First-principles data

Compound  Symmetry  System  Functional  Work function [eV]
BaAg2GaSn  P4/nmm  (100) surface, 7.1 Å film  r²SCAN  3.47